Calculations on the (11-20) Rb₂YScS₄ surface [No. 164] (5.9 Å film) with HISS yield a VBM depth below vacuum of 4.93 eV.